[r2SCAN+rVV10] germanium monosulfide (space group #186), at 600 K: cubic forces at classical thermal displacements percent of harmonic = 22, four phonon percent of heat carrying phonons scattering = 16, tunnelling percent of conductivity = 6